DFT results

[r2SCAN+U] Cu2InF6 (P-1): E_f = -2.10 eV atom⁻¹
[r2SCAN+U] YMnFeO5 (Pbam): magnetization = 0.26 T
[DFT-r2SCAN] Hf2NiP (P21/m): shear modulus μ = 104 GPa, Young's modulus = 260 GPa, negative ratio of transverse to axial strain = 0.25, density = 11.5 g cm⁻³, bulk modulus of elasticity = 176 GPa, A^U = 0.20
[DFT-r2SCAN] Cs2NaCmF6 (Fm-3m): E_f = -3.47 eV atom⁻¹
[DFT-r2SCAN] LaScPt2Si2 (P-3m1): E_f = -1.25 eV atom⁻¹
[r2SCAN+rVV10] C8H14I2N2 (Cmce): hole effective mass along the a axis = 0.60 mₑ, c-axis hole effective mass = 4.0 mₑ
[r2SCAN+U+rVV10] RbBiMnI6 (P312): E_hull = 41 meV/atom, density = 4.61 g cm⁻³, ΔEf with SOC = -0.818 eV atom⁻¹
[DFT-r2SCAN] NiRhPtAl (I-4m2): shear modulus μ = 87.1 GPa, Young's modulus = 230 GPa, negative ratio of transverse to axial strain = 0.32, density = 12 g cm⁻³, bulk modulus of elasticity = 217 GPa, A^U = 1.4
[DFT-HSE06] Re2OBr8 (P-1): calculated band gap = 0.75 eV
[DFT-r2SCAN] C22H36N4O12 (P-1): bandgap (r2SCAN, SOC not included) = 2.98 eV
[r2SCAN+rVV10] KAmPo2 (R-3m): ħω_p = 1.90 eV, √⟨v_F²⟩ = 2.49 ×10⁵ m/s, ρ0 × λ = 37.6 ×10⁻¹⁶ Ω m², lowest plasma frequency ωp = 0.13 eV, ħω_p (max) = 2.33 eV, ρλ product along the best axis = 25.2 ×10⁻¹⁶ Ω m²
[DFT-r2SCAN] LaPO4 (P21/c): E_hull = 0.0 meV/atom, energy of cohesion = 6.41 eV atom⁻¹, density = 5.03 g cm⁻³; vs experiment: density = 5.08 g/cm³ (monazite, calculated from cell)
[DFT-r2SCAN] PdPtZn3 (Cmcm): E_f = -0.50 eV atom⁻¹
[DFT-r2SCAN] Am2Ta2O7 (Fd-3m): density of states at the Fermi energy including spin-orbit interaction = 0.61 per eV per atom
[DFT-r2SCAN] Y2Rh12Si7 (P-3): bulk modulus B = 206 GPa
[r2SCAN+rVV10] Na2Pb3S4 (C2/m): conduction-band effective mass 19° off the bc-plane normal = 0.20 mₑ, electron effective mass at 19° from the c axis = 1.5 mₑ, effective electron mass in the b direction = 3.5 mₑ
[r2SCAN+U] Ra2CrTaO6 (Fm-3m): effective mass of electrons = 0.82 mₑ
[DFT-r2SCAN] AgRuF6 (R-3): calculated band gap = 1.01 eV
[r2SCAN+rVV10] BaBi2O4 (R-3m): valence-band separation Ev1 − Ev2 = 0.00 eV
[r2SCAN+rVV10] CO2 (Pa-3): calculated band gap = 7.51 eV
[r2SCAN+rVV10] Cs6WAs4 (P63mc): average Bader volume per Cs atom = 40.5 Å3, average Bader volume per W atom = 19.6 Å3, average Bader volume per As atom = 43.0 Å3
[DFT-r2SCAN] Mn2Co2NiRhAl2 (P-4m2): imaginary part of the dielectric constant due to interband transitions at 0.5 eV = 35, imaginary part of the dielectric constant due to interband transitions at 0.75 eV = 25, imaginary part of the dielectric constant due to interband transitions at 1 eV = 20, imaginary part of the dielectric constant due to interband transitions at 1.25 eV = 16, imaginary part of the dielectric constant due to interband transitions at 1.5 eV = 15, imaginary part of the dielectric constant due to interband transitions at 2 eV = 22
[DFT-r2SCAN] Cr4CP2 (P-62m): Cr 3d PDOS at EF (states/eV/Cr atom) = 0.51, C 2p PDOS at EF (states/eV/C atom) = 0.095, P 3p PDOS at EF (states/eV/P atom) = 0.080
[GW (G₀W₀@r2SCAN)] half-Heusler HfIrSb: calculated band gap = 1.51 eV
[r2SCAN+rVV10] KCaAs (P4/nmm): shortest Ca–As bond length = 2.94 angstrom, shortest K–As bond length = 3.29 angstrom
[DFT-r2SCAN] Zr10CuSn7 (P-31m): number of electrons in occupied 5p states per Sn atom = 3.0, centre of gravity of the occupied Sn 5p states with respect to the Fermi energy = -2.57 eV
[DFT-r2SCAN] NiCu8Au2 (C2/m): average Bader volume per Ni atom = 11.8 Å3, average Bader volume per Cu atom = 11.3 Å3, average Bader volume per Au atom = 17.8 Å3
[r2SCAN+rVV10] KYCdCl6 (P-31c): atomic volume = 29.6 A^3/atom
[r2SCAN+U] Mg30ZnNiO32 (P4/mmm): shortest Mg–O bond length = 2.08 angstrom, shortest Ni–O bond length = 2.11 angstrom, shortest Zn–O bond length = 2.13 angstrom
[DFT-r2SCAN] Ti2V4Ge3C3 (C2/c): shortest V–C bond length = 2.03 angstrom, shortest Ti–C bond length = 2.11 angstrom, shortest V–Ge bond length = 2.64 angstrom
[DFT-r2SCAN] Ca2Au8Zn3Ga (C222): unscreened Drude ħω_p = 5.00 eV, lowest principal unscreened plasma frequency = 4.84 eV, position of the lowest plasmon resonance = 10.37 eV, localised surface plasmon Q factor (−ε1/ε2) for 633 nm light = 0.84, solar absorptance αs (opaque) = 29 %, daylight transmission at 10 nm thickness = 26 %
[r2SCAN+rVV10] InGa2Te3 (C2/m): shear modulus μ = 13.3 GPa, Young's modulus = 33.2 GPa, negative ratio of transverse to axial strain = 0.25, density = 5.48 g cm⁻³, bulk modulus of elasticity = 19.0 GPa, A^U = 3.0